Simulation summary

DFT-PBE gives 2H-BaCoO3 in P63/mmc a formation enthalpy of -1.83 eV/atom.